Calculated properties

amorphous InGaO_x (In/Ga = 2/1), In atom (neighbours O at 2.04, 2.06, 2.14, 2.28 and 2.30 Å; nearest metal Ga at 3.29 Å; 5.08 Å from the defect) at an O vacancy (charge +1; the missing O was bonded to 1 In and 2 Ga; nearest metals Ga at 2.1 Å, Ga at 2.5 Å, In at 2.6 Å, In at 3.3 Å and Ga at 3.3 Å); DFT (r2SCAN) (remark: not checked against measurements; a learned potential made the glass; it may ionize in a larger cell; this method's Ga and In couplings were 30 to 70% too small in two measured radicals; the isotropic part lacks core polarization; this form is never the stable one in HSE06); a_iso(¹¹⁵In): 259 MHz; weakest principal hyperfine coupling to the indium-115 nucleus: 255 MHz; intermediate-magnitude principal value of the ¹¹⁵In hyperfine tensor: 256 MHz; principal value of A(¹¹⁵In) with the largest magnitude: 265 MHz
amorphous InGaO_x (In/Ga = 1/1), In atom (neighbours O at 2.09, 2.10, 2.11, 2.13, 2.23 and 2.31 Å; nearest metal Ga at 2.99 Å; 2.71 Å from the defect) at interstitial H (charge 0; as H on metal; nearest metals Ga at 1.9 Å, Ga at 2.5 Å, In at 2.7 Å, Ga at 2.7 Å and In at 2.7 Å); LAK on r2SCAN geometries (remark: a learned potential made the glass; the isotropic part lacks core polarization; this form is never the stable one in HSE06); a_iso(¹¹⁵In): -64.2 MHz; weakest principal hyperfine coupling to the indium-115 nucleus: -62.2 MHz; intermediate-magnitude principal value of the ¹¹⁵In hyperfine tensor: -62.7 MHz; principal value of A(¹¹⁵In) with the largest magnitude: -67.6 MHz
amorphous InZnO_x (In/Zn = 1/2), In atom (neighbours O at 2.08, 2.09, 2.11, 2.17 and 2.20 Å; nearest metal Zn at 3.05 Å; 4.82 Å from the defect) at an O vacancy (charge +1; the missing O was bonded to 2 In and 2 Zn; nearest metals In at 2.0 Å, Zn at 2.3 Å, Zn at 2.5 Å, In at 2.7 Å and Zn at 3.2 Å); LAK on r2SCAN geometries (remark: not checked against measurements; a learned potential made the glass; it may ionize in a larger cell; the isotropic part lacks core polarization; this form is never the stable one in HSE06); a_iso(¹¹⁵In): 38.2 MHz; weakest principal hyperfine coupling to the indium-115 nucleus: 36.9 MHz; intermediate-magnitude principal value of the ¹¹⁵In hyperfine tensor: 37.1 MHz; principal value of A(¹¹⁵In) with the largest magnitude: 40.6 MHz
amorphous In-Ga-Zn oxide (In:Ga:Zn = 5:1:3), In atom (neighbours O at 2.01, 2.11, 2.15, 2.20 and 2.28 Å; nearest metal In at 3.30 Å; 4.87 Å from the defect) at an O vacancy (charge +1; the missing O was bonded to 2 In, 1 Ga and 1 Zn; nearest metals In at 2.1 Å, Zn at 2.3 Å, In at 2.6 Å, In at 3.2 Å and Ga at 3.2 Å); DFT (r2SCAN) (remark: not checked against measurements; a learned potential made the glass; it may ionize in a larger cell; this method's Ga and In couplings were 30 to 70% too small in two measured radicals; the isotropic part lacks core polarization; this form is never the stable one in HSE06); a_iso(¹¹⁵In): 102 MHz; weakest principal hyperfine coupling to the indium-115 nucleus: 100 MHz; intermediate-magnitude principal value of the ¹¹⁵In hyperfine tensor: 100 MHz; principal value of A(¹¹⁵In) with the largest magnitude: 106 MHz
low-density a-InGaZnO4 (ρ = 5.53 g/cm³), metal with the most spin at an O vacancy (charge +1); HSE06 on r2SCAN geometries (remark: not checked against measurements; a learned potential made the glass; this method's Ga and In couplings were 30 to 70% too small in two measured radicals; the isotropic part lacks core polarization; such forms are almost never the stable ones; some sites may ionize in a larger cell); isotropic ¹¹⁵In hyperfine coupling (mean over 13 sites where that is In): 3181 MHz; lowest ¹¹⁵In Fermi contact hyperfine coupling over 13 sites where the metal in question is In: 1635 MHz; ¹¹⁵In isotropic hyperfine parameter a_iso (upper end of the range over 13 sites where that metal is In): 5722 MHz; scatter (1σ) of the isotropic ¹¹⁵In hyperfine coupling (over 13 sites where that is In): 1460 MHz; isotropic ¹¹⁵In hyperfine coupling (mean over the 8 sites where it's bonded to 4 O): 3339 MHz; isotropic ¹¹⁵In hyperfine coupling (mean over the 4 sites where it's bonded to 5 O): 2286 MHz
amorphous In-Ga-Zn-O (In:Ga:Zn = 2:1:1), In atom (neighbours O at 2.10, 2.24, 2.26, 2.27, 2.31 and 2.35 Å; nearest metal Ga at 3.10 Å; 4.53 Å from the defect) at an O vacancy (charge +1; the missing O was bonded to 2 In and 1 Ga; nearest metals In at 2.0 Å, In at 2.1 Å, Ga at 2.8 Å, Zn at 3.7 Å and Ga at 3.8 Å); HSE06 on r2SCAN geometries (remark: not checked against measurements; a learned potential made the glass; this method's Ga and In couplings were 30 to 70% too small in two measured radicals; the isotropic part lacks core polarization; this form is never the stable one in HSE06); a_iso(¹¹⁵In): 31.0 MHz; weakest principal hyperfine coupling to the indium-115 nucleus: 30.5 MHz; intermediate-magnitude principal value of the ¹¹⁵In hyperfine tensor: 30.7 MHz; principal value of A(¹¹⁵In) with the largest magnitude: 31.8 MHz
amorphous In-Ga-Zn-O (In:Ga:Zn = 1:3:2), In atom (neighbours O at 2.06, 2.08, 2.12, 2.14 and 2.32 Å; nearest metal In at 3.24 Å; 4.77 Å from the defect) at an O vacancy (charge +1; the missing O was bonded to 2 Ga and 1 Zn; nearest metals Ga at 1.7 Å, Ga at 1.7 Å, Zn at 2.6 Å, Ga at 3.3 Å and Zn at 3.5 Å); DFT (r2SCAN) (remark: not checked against measurements; a learned potential made the glass; this method's Ga and In couplings were 30 to 70% too small in two measured radicals; the isotropic part lacks core polarization; this form is never the stable one in HSE06); a_iso(¹¹⁵In): 74.9 MHz; weakest principal hyperfine coupling to the indium-115 nucleus: 71.7 MHz; intermediate-magnitude principal value of the ¹¹⁵In hyperfine tensor: 72.0 MHz; principal value of A(¹¹⁵In) with the largest magnitude: 81.0 MHz
amorphous In-Ga-Zn oxide (In:Ga:Zn = 1:4:1), In atom (neighbours O at 2.07, 2.09, 2.12, 2.19 and 2.20 Å; nearest metal Ga at 3.00 Å; 4.5 Å from the defect) at an O vacancy (charge +1; the missing O was bonded to 3 Ga; nearest metals Ga at 1.7 Å, Ga at 2.1 Å, Ga at 2.4 Å, Ga at 3.4 Å and In at 3.6 Å); HSE06 on r2SCAN geometries (remark: not checked against measurements; a learned potential made the glass; this method's Ga and In couplings were 30 to 70% too small in two measured radicals; the isotropic part lacks core polarization; this form is never the stable one in HSE06); a_iso(¹¹⁵In): 41.8 MHz; weakest principal hyperfine coupling to the indium-115 nucleus: 40.2 MHz; intermediate-magnitude principal value of the ¹¹⁵In hyperfine tensor: 40.5 MHz; principal value of A(¹¹⁵In) with the largest magnitude: 44.8 MHz
amorphous In-Ga-Zn-O (In:Ga:Zn = 2:3:1), In atom (neighbours O at 2.12, 2.13, 2.15, 2.21 and 2.24 Å; nearest metal Ga at 3.05 Å; 2.33 Å from the defect) at an O vacancy (charge +1; the missing O was bonded to 2 In and 2 Ga; nearest metals Ga at 1.9 Å, In at 2.3 Å, Ga at 2.5 Å, In at 2.8 Å and In at 3.6 Å); DFT (r2SCAN) (remark: not checked against measurements; a learned potential made the glass; it may ionize in a larger cell; this method's Ga and In couplings were 30 to 70% too small in two measured radicals; the isotropic part lacks core polarization; this form is never the stable one in HSE06); a_iso(¹¹⁵In): 329 MHz; weakest principal hyperfine coupling to the indium-115 nucleus: 316 MHz; intermediate-magnitude principal value of the ¹¹⁵In hyperfine tensor: 318 MHz; principal value of A(¹¹⁵In) with the largest magnitude: 353 MHz
amorphous In-Ga-Zn oxide (In:Ga:Zn = 3:1:2), In atom (neighbours O at 2.03, 2.05, 2.17, 2.19 and 2.43 Å; H at 2.31 Å; nearest metal Zn at 2.91 Å; 2.31 Å from the defect) at interstitial H (charge 0; as H on metal; nearest metals Zn at 1.8 Å, In at 2.3 Å, In at 2.8 Å, Zn at 3.0 Å and Ga at 3.1 Å); DFT (r2SCAN) (remark: a learned potential made the glass; the structure isn't a minimum in HSE06; this method's Ga and In couplings were 30 to 70% too small in two measured radicals; the isotropic part lacks core polarization; this form is never the stable one in HSE06); a_iso(¹¹⁵In): -143 MHz; weakest principal hyperfine coupling to the indium-115 nucleus: -133 MHz; intermediate-magnitude principal value of the ¹¹⁵In hyperfine tensor: -146 MHz; principal value of A(¹¹⁵In) with the largest magnitude: -150 MHz
amorphous In-Zn oxide (In:Zn = 1:5), In atom (neighbours O at 2.13, 2.13, 2.15, 2.17 and 2.18 Å; nearest metal Zn at 2.97 Å; 5.35 Å from the defect) at an O vacancy (charge +1; the missing O was bonded to 4 Zn; nearest metals Zn at 1.9 Å, Zn at 1.9 Å, Zn at 2.0 Å, Zn at 2.1 Å and Zn at 3.5 Å); LAK on r2SCAN geometries (remark: not checked against measurements; a learned potential made the glass; it may ionize in a larger cell; the isotropic part lacks core polarization; this form is never the stable one in HSE06); a_iso(¹¹⁵In): 39.2 MHz; weakest principal hyperfine coupling to the indium-115 nucleus: 38.4 MHz; intermediate-magnitude principal value of the ¹¹⁵In hyperfine tensor: 38.5 MHz; principal value of A(¹¹⁵In) with the largest magnitude: 40.9 MHz
amorphous InZnO_x (In/Zn = 2/1), In atom (neighbours O at 2.13, 2.13, 2.14, 2.17 and 2.22 Å; nearest metal In at 3.19 Å; 2.17 Å from the defect) at an O vacancy (charge +1; the missing O was bonded to 3 In; nearest metals In at 1.9 Å, In at 2.1 Å, In at 2.2 Å, Zn at 3.5 Å and Zn at 3.6 Å); LAK on r2SCAN geometries (remark: not checked against measurements; a learned potential made the glass; the structure isn't a minimum in HSE06; it may ionize in a larger cell; the isotropic part lacks core polarization; this form is never the stable one in HSE06); a_iso(¹¹⁵In): 225 MHz; weakest principal hyperfine coupling to the indium-115 nucleus: 211 MHz; intermediate-magnitude principal value of the ¹¹⁵In hyperfine tensor: 213 MHz; principal value of A(¹¹⁵In) with the largest magnitude: 250 MHz
amorphous In-Ga-Zn-O (In:Ga:Zn = 1:2:1), In atom (neighbours O at 2.07, 2.19, 2.19, 2.20 and 2.21 Å; nearest metal Zn at 3.06 Å; 2.4 Å from the defect) at an O vacancy holding one H (charge 0; as H on metal; the missing O was bonded to 2 In and 1 Ga; nearest metals Zn at 1.7 Å, Ga at 1.9 Å, In at 2.4 Å, In at 2.5 Å and In at 3.8 Å); HSE06 on r2SCAN geometries (remark: not checked against measurements; a learned potential made the glass; it may ionize in a larger cell; this method's Ga and In couplings were 30 to 70% too small in two measured radicals; the isotropic part lacks core polarization; this form is never the stable one in HSE06); a_iso(¹¹⁵In): 116 MHz; weakest principal hyperfine coupling to the indium-115 nucleus: 113 MHz; intermediate-magnitude principal value of the ¹¹⁵In hyperfine tensor: 114 MHz; principal value of A(¹¹⁵In) with the largest magnitude: 123 MHz
amorphous InGaO_x (In/Ga = 1/5), In atom (neighbours O at 2.06, 2.12, 2.16, 2.17, 2.27 and 2.36 Å; nearest metal Ga at 3.06 Å; 4.3 Å from the defect) at an O vacancy holding one H (charge 0; as H on metal; the missing O was bonded to 1 In and 2 Ga; nearest metals Ga at 1.8 Å, In at 2.1 Å, Ga at 2.7 Å, Ga at 3.5 Å and Ga at 3.6 Å); LAK on r2SCAN geometries (remark: not checked against measurements; a learned potential made the glass; it may ionize in a larger cell; the isotropic part lacks core polarization; this form is never the stable one in HSE06); a_iso(¹¹⁵In): 139 MHz; weakest principal hyperfine coupling to the indium-115 nucleus: 138 MHz; intermediate-magnitude principal value of the ¹¹⁵In hyperfine tensor: 138 MHz; principal value of A(¹¹⁵In) with the largest magnitude: 142 MHz
amorphous In-Zn oxide (In:Zn = 1:1), In atom (neighbours O at 2.05, 2.07, 2.11 and 2.20 Å; H at 2.07 Å; nearest metal Zn at 3.05 Å; 2.07 Å from the defect) at interstitial H (charge 0; as H on metal; nearest metals Zn at 1.7 Å, In at 2.1 Å, In at 2.4 Å, In at 3.0 Å and In at 3.3 Å); DFT (r2SCAN) (remark: a learned potential made the glass; the structure isn't a minimum in HSE06; this method's Ga and In couplings were 30 to 70% too small in two measured radicals; the isotropic part lacks core polarization; this form is never the stable one in HSE06); a_iso(¹¹⁵In): -132 MHz; weakest principal hyperfine coupling to the indium-115 nucleus: -114 MHz; intermediate-magnitude principal value of the ¹¹⁵In hyperfine tensor: -139 MHz; principal value of A(¹¹⁵In) with the largest magnitude: -143 MHz
amorphous In-Ga-Zn oxide (In:Ga:Zn = 2:1:3), In atom (neighbours O at 2.09, 2.20, 2.24, 2.27 and 2.31 Å; nearest metal Zn at 2.96 Å; 1.83 Å from the defect) at an O vacancy holding one H (charge 0; as H on metal; the missing O was bonded to 2 In, 1 Ga and 1 Zn; nearest metals In at 1.7 Å, In at 1.8 Å, Ga at 2.5 Å, Zn at 2.6 Å and Zn at 3.2 Å); HSE06 on r2SCAN geometries (remark: not checked against measurements; a learned potential made the glass; this method's Ga and In couplings were 30 to 70% too small in two measured radicals; the isotropic part lacks core polarization; this form is never the stable one in HSE06); a_iso(¹¹⁵In): 1534 MHz; weakest principal hyperfine coupling to the indium-115 nucleus: 1466 MHz; intermediate-magnitude principal value of the ¹¹⁵In hyperfine tensor: 1470 MHz; principal value of A(¹¹⁵In) with the largest magnitude: 1666 MHz
amorphous In-Ga-Zn oxide (In:Ga:Zn = 5:1:6), In atom (neighbours O at 2.10, 2.13, 2.15, 2.17 and 2.20 Å; nearest metal In at 3.09 Å; 4.79 Å from the defect) at an O vacancy (charge +1; the missing O was bonded to 1 In and 3 Zn; nearest metals In at 1.6 Å, Zn at 2.0 Å, Zn at 2.2 Å, Zn at 2.6 Å and Zn at 3.0 Å); DFT (r2SCAN) (remark: not checked against measurements; a learned potential made the glass; this method's Ga and In couplings were 30 to 70% too small in two measured radicals; the isotropic part lacks core polarization; this form is never the stable one in HSE06); a_iso(¹¹⁵In): 51.4 MHz; weakest principal hyperfine coupling to the indium-115 nucleus: 49.0 MHz; intermediate-magnitude principal value of the ¹¹⁵In hyperfine tensor: 49.6 MHz; principal value of A(¹¹⁵In) with the largest magnitude: 55.5 MHz
amorphous In-Ga-Zn-O (In:Ga:Zn = 4:2:3), In atom (neighbours O at 2.14, 2.15, 2.18 and 2.21 Å; nearest metal In at 3.09 Å; 1.96 Å from the defect) with the most spin in its sphere at an O vacancy (charge +1; the missing O was bonded to 2 In and 1 Zn; nearest metals In at 2.0 Å, Zn at 2.1 Å, In at 2.2 Å, Ga at 3.5 Å and In at 3.5 Å); LAK on r2SCAN geometries (remark: not checked against measurements; a learned potential made the glass; it may ionize in a larger cell; the isotropic part lacks core polarization; this form is never the stable one in HSE06); a_iso(¹¹⁵In): 3249 MHz; weakest principal hyperfine coupling to the indium-115 nucleus: 3187 MHz; intermediate-magnitude principal value of the ¹¹⁵In hyperfine tensor: 3194 MHz; principal value of A(¹¹⁵In) with the largest magnitude: 3366 MHz
amorphous In-Ga-Zn-O (In:Ga:Zn = 10:1:1), In atom (neighbours O at 2.06, 2.08, 2.11, 2.11 and 2.25 Å; nearest metal In at 3.20 Å; 5.09 Å from the defect) at an O vacancy (charge +1; the missing O was bonded to 3 In and 1 Ga; nearest metals Ga at 1.9 Å, In at 2.3 Å, In at 2.5 Å, In at 2.8 Å and In at 3.5 Å); LAK on r2SCAN geometries (remark: not checked against measurements; a learned potential made the glass; the isotropic part lacks core polarization; this form is never the stable one in HSE06); a_iso(¹¹⁵In): 110 MHz; weakest principal hyperfine coupling to the indium-115 nucleus: 106 MHz; intermediate-magnitude principal value of the ¹¹⁵In hyperfine tensor: 107 MHz; principal value of A(¹¹⁵In) with the largest magnitude: 117 MHz
amorphous In-Ga-Zn oxide (In:Ga:Zn = 3:2:1), metal with the most spin at an O vacancy (charge +1); HSE06 on r2SCAN geometries (remark: not checked against measurements; a learned potential made the glass; this method's Ga and In couplings were 30 to 70% too small in two measured radicals; the isotropic part lacks core polarization; such forms are almost never the stable ones; most sites may ionize in a larger cell); isotropic ¹¹⁵In hyperfine coupling (mean over 8 sites where that is In): 3153 MHz; lowest ¹¹⁵In Fermi contact hyperfine coupling over 8 sites where the metal in question is In: 1774 MHz; ¹¹⁵In isotropic hyperfine parameter a_iso (upper end of the range over 8 sites where that metal is In): 4702 MHz; scatter (1σ) of the isotropic ¹¹⁵In hyperfine coupling (over 8 sites where that is In): 985 MHz; isotropic ¹¹⁵In hyperfine coupling (mean over the 5 sites where it's bonded to 4 O): 2983 MHz; isotropic ¹¹⁵In hyperfine coupling (mean over the 3 sites where it's bonded to 5 O): 3437 MHz
amorphous In-Ga-Zn oxide (In:Ga:Zn = 4:1:1), In atom (neighbours O at 2.16, 2.18, 2.25, 2.26 and 2.29 Å; nearest metal Ga at 3.03 Å; 1.85 Å from the defect) with the most spin in its sphere at an O vacancy (charge +1; the missing O was bonded to 2 In and 1 Ga; nearest metals In at 1.9 Å, In at 2.0 Å, Ga at 2.8 Å, In at 3.2 Å and In at 4.0 Å); DFT (r2SCAN) (remark: not checked against measurements; a learned potential made the glass; it may ionize in a larger cell; this method's Ga and In couplings were 30 to 70% too small in two measured radicals; the isotropic part lacks core polarization; this form is never the stable one in HSE06); a_iso(¹¹⁵In): 2302 MHz; weakest principal hyperfine coupling to the indium-115 nucleus: 2249 MHz; intermediate-magnitude principal value of the ¹¹⁵In hyperfine tensor: 2256 MHz; principal value of A(¹¹⁵In) with the largest magnitude: 2402 MHz
In2O3 in the amorphous phase, In atom (neighbours O at 2.04, 2.14, 2.15 and 2.16 Å; nearest metal In at 3.21 Å; 2.18 Å from the defect) at an O vacancy (charge +1; the missing O was bonded to 4 In; nearest metals In at 2.0 Å, In at 2.2 Å, In at 2.3 Å, In at 2.7 Å and In at 3.4 Å); DFT (r2SCAN) (remark: not checked against measurements; a learned potential made the glass; it may ionize in a larger cell; this method's Ga and In couplings were 30 to 70% too small in two measured radicals; the isotropic part lacks core polarization; this form is never the stable one in HSE06); a_iso(¹¹⁵In): 861 MHz; weakest principal hyperfine coupling to the indium-115 nucleus: 827 MHz; intermediate-magnitude principal value of the ¹¹⁵In hyperfine tensor: 831 MHz; principal value of A(¹¹⁵In) with the largest magnitude: 924 MHz
amorphous In-Ga-Zn-O (In:Ga:Zn = 1:1:4), In atom (neighbours O at 2.11, 2.13, 2.14, 2.22 and 2.27 Å; H at 1.98 Å; nearest metal Zn at 3.15 Å; 1.98 Å from the defect) at interstitial H (charge 0; as H on metal; nearest metals Zn at 1.7 Å, In at 2.0 Å, Zn at 2.7 Å, In at 2.8 Å and Zn at 3.2 Å); LAK on r2SCAN geometries (remark: a learned potential made the glass; the structure isn't a minimum in HSE06; the isotropic part lacks core polarization; this form is never the stable one in HSE06); a_iso(¹¹⁵In): -195 MHz; weakest principal hyperfine coupling to the indium-115 nucleus: -177 MHz; intermediate-magnitude principal value of the ¹¹⁵In hyperfine tensor: -203 MHz; principal value of A(¹¹⁵In) with the largest magnitude: -204 MHz
amorphous InGaO_x (In/Ga = 3/1), In atom (neighbours O at 2.02, 2.11, 2.12 and 2.18 Å; nearest metal Ga at 3.12 Å; 2.41 Å from the defect) at an O vacancy (charge +1; the missing O was bonded to 3 In; nearest metals In at 2.1 Å, In at 2.3 Å, In at 2.4 Å, In at 2.8 Å and Ga at 3.7 Å); DFT (r2SCAN) (remark: not checked against measurements; a learned potential made the glass; it may ionize in a larger cell; this method's Ga and In couplings were 30 to 70% too small in two measured radicals; the isotropic part lacks core polarization; this form is never the stable one in HSE06); a_iso(¹¹⁵In): 415 MHz; weakest principal hyperfine coupling to the indium-115 nucleus: 405 MHz; intermediate-magnitude principal value of the ¹¹⁵In hyperfine tensor: 406 MHz; principal value of A(¹¹⁵In) with the largest magnitude: 435 MHz
amorphous In-Ga-Zn-O (In:Ga:Zn = 2:1:2), In atom (neighbours O at 2.08, 2.08, 2.10 and 2.11 Å; nearest metal Zn at 3.23 Å; 4.71 Å from the defect) at an O vacancy (charge +1; the missing O was bonded to 1 In, 1 Ga and 1 Zn; nearest metals Ga at 1.7 Å, Zn at 1.9 Å, In at 2.1 Å, Zn at 3.3 Å and In at 3.4 Å); HSE06 on r2SCAN geometries (remark: not checked against measurements; a learned potential made the glass; this method's Ga and In couplings were 30 to 70% too small in two measured radicals; the isotropic part lacks core polarization; this form is never the stable one in HSE06); a_iso(¹¹⁵In): 111 MHz; weakest principal hyperfine coupling to the indium-115 nucleus: 108 MHz; intermediate-magnitude principal value of the ¹¹⁵In hyperfine tensor: 108 MHz; principal value of A(¹¹⁵In) with the largest magnitude: 117 MHz
amorphous InZnO_x (In/Zn = 5/1), In atom (neighbours O at 2.10, 2.12, 2.15, 2.18 and 2.22 Å; nearest metal In at 3.20 Å; 3.93 Å from the defect) at an O vacancy (charge +1; the missing O was bonded to 3 In; nearest metals In at 2.1 Å, In at 2.5 Å, In at 2.6 Å, In at 3.1 Å and In at 3.3 Å); LAK on r2SCAN geometries (remark: not checked against measurements; a learned potential made the glass; it may ionize in a larger cell; the isotropic part lacks core polarization; this form is never the stable one in HSE06); a_iso(¹¹⁵In): 109 MHz; weakest principal hyperfine coupling to the indium-115 nucleus: 108 MHz; intermediate-magnitude principal value of the ¹¹⁵In hyperfine tensor: 109 MHz; principal value of A(¹¹⁵In) with the largest magnitude: 111 MHz